Tl2CoI4 in P21/m by r2SCAN+U+rVV10 → largest local moment 2.57 Bohr magnetons, magnetisation μ0M 0.00 T, lowest energy among non-FM spin configurations, referenced to FM -3 meV per magnetic atom